Calculated properties

[r2SCAN with a full core hole] amorphous InGaZnO4 (cooled at 3 K/ps), O atom (of a hydroxyl; neighbours Ga at 1.88 Å (which has 4 O), Zn at 2.09 Å (4 O), Zn at 2.39 Å (4 O); H at 0.974 Å; 0.97 Å from the defect) at interstitial H (charge +1; as a hydroxyl; nearest metals Zn at 2.6 Å, Ga at 2.6 Å, Zn at 2.7 Å, In at 2.8 Å and In at 3.2 Å) (remark: such values missed their lab check; a learned potential made the glass; includes a lasting rearrangement of the glass): shift of the onset of the O K-edge absorption (relative to the same atom without the defect) = 1.78 eV, shift of the centroid of the O K-edge absorption (relative to the same atom without the defect) = 0.79 eV